At the DFT (r2SCAN) level, HfCo (Immm) shows a magnetization M of 0.00 μ_B/atom.
At the DFT (r2SCAN) level, CaCe<sub>2</sub>F<sub>4</sub>S<sub>2</sub> (#139) shows a Ca–F nearest-neighbor distance of 2.38 Å, a Ce–F nearest-neighbor distance of 2.56 Å and a Ce–S nearest-neighbor distance of 2.92 Å.